- Hf2TiNi2Pd2As4 (Pm): r2SCAN ρλ product along the least favorable axis 290 ×10⁻¹⁶ Ω m²
- Ba6Sr3Pd (R-3m): r2SCAN ρλ product along the least favorable axis 104 ×10⁻¹⁶ Ω m²